## Co(0001) on Ni2Si(101) (Co2Si structure)
r²SCAN+rVV10 results
film–substrate separation: 1.76 angstrom

## rutile-type SiO₂(110) with a Bi(0001) overlayer
r²SCAN+rVV10 results
film–substrate separation: 2.57 angstrom

## SrO(001) with a Ru(0001) overlayer
r²SCAN+rVV10 results
film–substrate separation: 2.52 angstrom

## Sn(100) on Nb2O5(100) (B-type pentoxide structure)
r²SCAN+rVV10 results
film–substrate separation: 2.34 angstrom

## layered boron nitride-type BN(0001) with a Zn(0001) overlayer
r²SCAN+rVV10 results
film–substrate separation: 3.52 angstrom

## B-terminated NbB₂(0001) with a Rh(001) overlayer
r²SCAN+rVV10 results
film–substrate separation: 1.63 angstrom

## ZnO(11−20) with an In(101) overlayer
r²SCAN+rVV10 results
film–substrate separation: 2.12 angstrom

## LaInO₃(100) with a Bi(0001) overlayer
r²SCAN+rVV10 results
film–substrate separation: 2.58 angstrom

## Mo₂N(100) with an Ir(111) overlayer
r²SCAN+rVV10 results
film–substrate separation: 2.14 angstrom

## LaOCl(001) with a RuAl(110) overlayer
r²SCAN+rVV10 results
film–substrate separation: 2.51 angstrom

## K(110) on BN(0001) (layered boron nitride structure)
r²SCAN+rVV10 results
film–substrate separation: 4.06 angstrom

## Sn-terminated CaSnO₃(010) with a Cu₃Au(111) overlayer
r²SCAN+rVV10 results
film–substrate separation: 1.92 angstrom

## Au(111) on ZnAl2O4(001) (spinel structure)
r²SCAN+rVV10 results
film–substrate separation: 2.56 angstrom

## WSi-terminated W₅Si₃(110) with an Al(111) overlayer
r²SCAN+rVV10 results
film–substrate separation: 1.79 angstrom

## Si-terminated La₂SiO₅(010) with a Pb(111) overlayer
r²SCAN+rVV10 results
film–substrate separation: 2.48 angstrom

## polar orthorhombic hafnia-type HfO₂(110) with an In(101) overlayer
r²SCAN+rVV10 results
film–substrate separation: 2.45 angstrom

## Sc₂Si₂O₇(111) with a Rh(111) overlayer
r²SCAN+rVV10 results
film–substrate separation: 2.03 angstrom

## LaAlO₃(10−10) with a Ba(110) overlayer
r²SCAN+rVV10 results
film–substrate separation: 1.53 angstrom

## CaSnO₃(001) with an Ag(001) overlayer
r²SCAN+rVV10 results
film–substrate separation: 1.91 angstrom

## B₂O₃(01−11) with a Cu(001) overlayer
r²SCAN+rVV10 results
film–substrate separation: 2.31 angstrom

## Cr(110) on Y2Si2O7(111) (thortveitite structure)
r²SCAN+rVV10 results
remark: the interface didn't stay intact
film–substrate separation: 1.24 angstrom

## CaF₂(110) with a Li(110) overlayer
r²SCAN+rVV10 results
film–substrate separation: 2.61 angstrom

## Ta₃N₅(110) with a Cu(111) overlayer
r²SCAN+rVV10 results
film–substrate separation: 1.73 angstrom

## AlN(11−20) with a Pt(111) overlayer
r²SCAN+rVV10 results
film–substrate separation: 2.01 angstrom

## NaTaO₃(120) with a Sn(100) overlayer
r²SCAN+rVV10 results
film–substrate separation: 2.07 angstrom

## Rh(111) on Hf-ended SrHfO3(010) (orthorhombic perovskite structure)
r²SCAN+rVV10 results
film–substrate separation: 2.05 angstrom

## diamond-type C(111) with a Pd(111) overlayer
r²SCAN+rVV10 results
film–substrate separation: 1.95 angstrom

## Ca-terminated CaZrO₃(010) with a K(110) overlayer
r²SCAN+rVV10 results
film–substrate separation: 2.60 angstrom

## Nb₂O₅(110) with an Ag(001) overlayer
r²SCAN+rVV10 results
film–substrate separation: 2.14 angstrom

## Os(0001) on Ti-ended Ti5Si3(10−11) (Mn5Si3 structure)
r²SCAN+rVV10 results
film–substrate separation: 1.66 angstrom

## SnO₂(101) with a Zn(0001) overlayer
r²SCAN+rVV10 results
film–substrate separation: 2.27 angstrom

## Pt3Sn(111) on GeO2(110) (rutile structure)
r²SCAN+rVV10 results
film–substrate separation: 2.02 angstrom